Calculated properties

La1 O4 Sc1 Zn1 [#107]
functional: SevenNet-l3i5+D3(BJ) (machine-learned potential)
lowest zone-center optical phonon frequency (negative if imaginary): -192.9 cm⁻¹

Ga1 In1 Se1 Te1 [#164], biaxial ε_∥ = +1%, (0001) plane
functional: MACE-MPA-0+D3(BJ) (machine-learned potential)
lowest zone-center optical phonon frequency (negative if imaginary): 16.34 cm⁻¹

As3 Ta2 [#62]
functional: PET-OMAD-S (machine-learned potential)
lowest zone-center optical phonon frequency (negative if imaginary): 11.04 cm⁻¹

Ta2O5 [Cmmm], +1.5% uniaxial strain along [100]
functional: PBE
lowest zone-center optical phonon frequency (negative if imaginary): -25.59 cm⁻¹
average ε_∞: 5.475
long-wavelength refractive index n_∞ averaged over polarisation directions: 2.340
experimental value: unstrained Ta2O5 (phase not stated): electronic permittivity 4.84 (from refractive index squared), refractive index 2.24 (single crystal, at 514.5 nm)